Calculated properties

Task: estimate the GGA-PBE result for Cd4S2SeTe (Pm) (remark: doubtful: it includes the strain energy of another functional's geometry).
Answer: formation energy per atom -0.6 eV/atom

Q: What does PBE+D3(BJ) give for InGaAlP3 (Cm) (Cm order with 57% unlike pairs) (remark: doubtful: it includes the strain energy of another functional's geometry)?
A: The formation energy per atom is -0.4 eV/atom.